Calculated properties

Q: What does MACE-MPA-0 (machine-learned potential) give for ordered Al₀.₂₅Sc₀.₂₅In₀.₅N (I4̄m2)?
A: The volume is 12 Å³ per atom.

Task: estimate the GGA-PBEsol result for rock-salt LaTe (Fm-3m) (-1.5% biaxial strain in the (111) plane) (remark: without LO-TO splitting).
Answer: highest zone-center phonon frequency 160 cm⁻¹